rev-vdW-DF2 run on CCHCHCHCHCC* + O* → CCCHCHCHCC* + OH* on Mo(110) finished: C-H distance in the transition state (breaking bond) = 1.60 Å, H-O distance in the transition state (forming bond) = 1.22 Å, magnitude of the transition state's imaginary frequency (rigid slab) = 1448 cm-1, net Bader charge on the adsorbate in the transition state = -3.41 e, zero-point correction to the forward barrier = -0.16 eV
rev-vdW-DF2 run on decomposition step of surface-bound cyclic C(CHC)CHCHCHCHCH to cyclic C(CC)CHCHCHCHCH plus adsorbed H on Ru(10-15) finished: C-H distance in the transition state (breaking bond) = 1.56 Å, magnitude of the transition state's imaginary frequency (rigid slab) = 997 cm-1, net Bader charge on the adsorbate in the transition state = -1.12 e, zero-point correction to the forward barrier = -0.18 eV
rev-vdW-DF2 run on reaction Ir(cod)* → Ir(cyclo[CCH2CH2CHCHCH2CH2CH])* + H* on Ir(211), cod: 1,5-cyclooctadiene finished: C-H distance in the transition state (breaking bond) = 1.43 Å, magnitude of the transition state's imaginary frequency (rigid slab) = 750 cm-1, net Bader charge on the adsorbate in the transition state = 0.18 e, zero-point correction to the forward barrier = -0.14 eV
rev-vdW-DF2 run on the reaction CH3CCHN(CH3)CH3* → CH3CCN(CH3)CH3* + H* on Al/Ni-terminated NiAl(110) finished: C-H distance in the transition state (breaking bond) = 1.63 Å, magnitude of the transition state's imaginary frequency (rigid slab) = 789 cm-1, net Bader charge on the adsorbate in the transition state = -1.30 e, zero-point correction to the forward barrier = -0.15 eV
rev-vdW-DF2 run on reaction Ru(Me-amd)2* → Ru(CH3NC(CH3)NCH2)(Me-amd)* + H* on Ru/Si-terminated CsCl-type RuSi(110), Me-amd: N,N'-dimethylacetamidinate (remark: the barrier may be far too high, as the path may not begin at the reactant's lowest pose) finished: C-H distance in the transition state (breaking bond) = 1.59 Å, magnitude of the transition state's imaginary frequency (rigid slab) = 825 cm-1, net Bader charge on the adsorbate in the transition state = -0.80 e, zero-point correction to the forward barrier = -0.18 eV
rev-vdW-DF2 run on reaction Rh(acac)3* → Rh(CH3C(O)CHC(CH2)O)(acac)2* + H* on Rh(111) precovered with 0.6 acac per nm², 1.57 nm² cell, acac: acetylacetonate finished: C-H distance in the transition state (breaking bond) = 1.40 Å, magnitude of the transition state's imaginary frequency (rigid slab) = 686 cm-1, net Bader charge on the adsorbate in the transition state = -0.69 e, zero-point correction to the forward barrier = -0.13 eV
rev-vdW-DF2 run on reaction Mo(Cp)* → Mo(cyclo[CCHCHCHCH])* + H* on Mo/N-terminated β-Mo2N(001) finished: C-H distance in the transition state (breaking bond) = 1.60 Å, magnitude of the transition state's imaginary frequency (rigid slab) = 1024 cm-1, net Bader charge on the adsorbate in the transition state = -0.31 e, zero-point correction to the forward barrier = -0.18 eV
rev-vdW-DF2 run on decomposition of chemisorbed or physisorbed CH4 to surface-bound CH3 and H on Co/Si-terminated CoSi(100) finished: C-H distance in the transition state (breaking bond) = 1.67 Å, magnitude of the transition state's imaginary frequency (rigid slab) = 688 cm-1, net Bader charge on the adsorbate in the transition state = -0.28 e, zero-point correction to the forward barrier = -0.10 eV
rev-vdW-DF2 run on CH3CCH* → CH3CC* + H* on C49 TiSi2(021) (Si-terminated, a < c < b setting) finished: C-H distance in the transition state (breaking bond) = 1.54 Å, magnitude of the transition state's imaginary frequency (rigid slab) = 968 cm-1, net Bader charge on the adsorbate in the transition state = -2.05 e, zero-point correction to the forward barrier = -0.17 eV
rev-vdW-DF2 run on the reaction CH3CCHCCH2* → CH2CCHCCH2* + H* on Al/Rh-terminated RhAl(110) finished: C-H distance in the transition state (breaking bond) = 1.62 Å, magnitude of the transition state's imaginary frequency (rigid slab) = 787 cm-1, net Bader charge on the adsorbate in the transition state = -1.58 e, zero-point correction to the forward barrier = -0.11 eV
rev-vdW-DF2 run on CH3NC* + O* → CH2NC* + OH* on Co(0001) finished: C-H distance in the transition state (breaking bond) = 1.51 Å, H-O distance in the transition state (forming bond) = 1.14 Å, magnitude of the transition state's imaginary frequency (rigid slab) = 1125 cm-1, net Bader charge on the adsorbate in the transition state = -1.26 e, zero-point correction to the forward barrier = -0.13 eV